Calculations on the (110) surface of VCoSi (F-43m) (11.5 Å film) with r2SCAN yield a surface formation energy of 2.96 J/m^2.
With optB88-vdW, we obtain for tetragonal LuScS2 (P4/mmm, #123) a volume of 18.7 Å³ per atom.
With PBE+D3(BJ), we obtain for a freestanding sheet of rhombohedral BiSbTe3 (R3m, #160) (1-layer slab) a conduction band minimum below the vacuum level of 4.22 eV.
With PBEsol, we obtain for the rhombohedral ScGaMgO4 (11-20) surface (R3m, #160) (5.0 Å slab) (remark: doubtful: it includes the strain energy of another functional's geometry) a surface formation energy of 1.42 J/m^2.
With r2SCAN, we obtain for a neutral nitrogen vacancy defect (next to 1 Nb, 3 Ta and 1 V) in trigonal Ta3Nb2VN6 (P3, #143) (36-atom supercell, elemental reference states) (remark: doubtful: it includes the strain energy of another functional's geometry) an E_f of 3.41 eV.
Calculations on the (110) surface plane of wilkmanite (Ni3Se4) (3.5 Å slab) with PBEsol (remark: doubtful: it includes the strain energy of another functional's geometry) yield a surface formation energy of 0.73 J/m^2.
Calculations on rhombohedral AlGaO3 (R3c, #161) with PBEsol yield a volume of 9.1 Å³ per atom.
With PBEsol, we obtain for a neutral cobalt vacancy defect (site 1 of 2) in monoclinic CaZrCo4Si4 (C2/m, #12) (30-atom supercell, elemental reference states) an E_f of 1.93 eV.
With LDA, we obtain for In4Ga2P3As3 (Cm) a volume of 24.4 Å³ per atom.
With LDA, we obtain for a slab model of the (0001) surface of Au2InGa2 (approximately 13 Å thick, indexed in the ordered unit cell, with Al on the outermost Ga sites) a DOS within ~0.2 eV of E_F of 0.370 states/eV per atom.
With PBEsol, we obtain for neutral boron on the aluminum site in trigonal AlBN2 (P3m1, #156) (36-atom supercell) an average nearest-neighbor outward relaxation at the defect site of -0.195 angstrom and a greatest distance moved by any host atom of 0.199 angstrom.
With PBE, we obtain for trigonal B2NAs (P3m1, #156) a maximum zone-centre vibrational frequency of the computational cell of 938.3 cm⁻¹.
Calculations on the orthorhombic PdNiGeSi (010) surface (Pmn2_1, #31) (5.5 Å slab) with PBE (remark: doubtful: it includes the strain energy of another functional's geometry) yield a surface formation energy of 1.28 J/m^2.
With PBEsol, we obtain for Sc substituting for Sr in SrH2 (Fm-3m) (1 in 16) an a-axis lattice constant of 5.712 angstrom, an average distance from the impurity site to the 8 nearest atoms of 2.158 angstrom and a per-atom volume change ΔV/V_0 of -4.140 %.
Calculations on the (10-10) surface of Ta2NbC3 (P-3m1) (10.9 Å film) with PBEsol yield a surface formation energy of 3.66 J/m^2.
With LDA, we obtain for the L10 NiCu (101) surface (P4/mmm, #123) (10.0 Å slab) (remark: doubtful) a DOS within ~0.2 eV of E_F of 1.223 states/eV per atom.
With rev-vdW-DF2, we obtain for a freestanding sheet of 2H-WS2 (number of layers: 3) an energy of cleavage of 0.38 J/m^2.
Calculations on the rhombohedral TiHfCN (11-20) surface (R3m, #160) (6.3 Å slab) with PBEsol yield a calculated energy band gap of 0.00 eV.
Calculations on the tetragonal Cd2MgSe3 (100) surface (I-4m2, #119) (6.4 Å slab) with HSE06@PBE yield a conduction band minimum below the vacuum level of 3.69 eV.
Calculations on the B19 MoIr (001) surface (Pmma, #51) (9.7 Å slab) with r2SCAN yield a DOS within ~0.2 eV of E_F of 0.902 states/eV per atom.
With rVV10, we obtain for a freestanding sheet of orthorhombic MoSSe (Pnma, #62) (1-layer slab) an ionisation energy of 5.71 eV.
Calculations on a slab model of the (110) surface of AlCu (thickness t ≈ 14 Å) with PBEsol (remark: doubtful) yield a DOS within ~0.2 eV of E_F of 0.343 states/eV per atom.
With PET-OMAD-S (machine-learned potential), we obtain for trigonal Sn8Ge4Pb3Si (P3m1, #156) a volume of 31.7 Å³ per atom.
With PBE, we obtain for arsenic incorporated on the selenium sublattice in trigonal HfSnS3Se (P3m1, #156) (1/4 substitution) (remark: doubtful: it includes the strain energy of another functional's geometry) a substitutional energy of 2.21 eV.